lanthanum monogermanide (LaGe) (Pnma, no. 62), (001) surface plane by PET-MAD, on structures that it relaxed and DFT didn't (remark: on (001), with the saddle 0.31 eV below the gas) → MLIP activation barrier E$_a$ for NH$_3$ dissociation from the gas phase at MLIP-optimized geometries 0.00 eV
Mo6Fe3NiN2 (P21), (110) surface by PET-MAD, on structures that it relaxed and DFT didn't (remark: on the FeNi side of (110), with the saddle 0.52 eV below the gas) → MLIP activation barrier E$_a$ for NH$_3$ dissociation from the gas phase at MLIP-optimized geometries 0.00 eV
V$_3$AsN (Cmcm, no. 63), (130) surface plane by PET-MAD, on structures that it relaxed and DFT didn't (remark: on (130), next to V) → MLIP activation barrier E$_a$ for NH$_3$ dissociation from the gas phase at MLIP-optimized geometries 0.09 eV, energy barrier for NH$_3$(ads) dissociation from a machine learning force field (MLFF), with structures optimised by the same model 1.15 eV, NH$_3$ dissociation TS energy from a machine-learning potential on structures it optimized 0.092 eV, dissociative adsorption energy of NH$_3$ with fragments on neighboring sites, relaxed and evaluated with a machine-learned potential -0.59 eV
Li$_2$ZnSnO$_4$ (lithium zinc tin oxide) (I$\bar{4}$m2, no. 119), (100) surface plane by PET-MAD, on structures that it relaxed and DFT didn't (remark: on (100), with the saddle 0.29 eV below the gas) → MLIP activation barrier E$_a$ for NH$_3$ dissociation from the gas phase at MLIP-optimized geometries 0.00 eV